formula	system	method	remark	bare-substrate work function [eV]
bare Al(111) substrate	ordered monolayer of the carboxylic acid C12H24O3 (R-COOH → RCOO* + ½ H2, R = 11-hydroxyundecyl), Γ = 3.63 molecules nm⁻², 1/cell	r2SCAN+rVV10 on rev-vdW-DF2 geometries	not checked against measurements	4.17
bare Pt(111) substrate	ordered monolayer of the sulfonic acid C12H26O3S (R-SO3H → RSO3* + ½ H2, R = dodecyl), Γ = 5 molecules nm⁻², 1/cell	r2SCAN+rVV10 on rev-vdW-DF2 geometries	not checked against measurements	5.84
bare Ir(111) substrate	ordered monolayer of the sulfonic acid C18H38O3S (R-SO3H → RSO3* + ½ H2, R = octadecyl), Γ = 3.93 molecules nm⁻², 1/cell	rev-vdW-DF2	not checked against measurements	5.78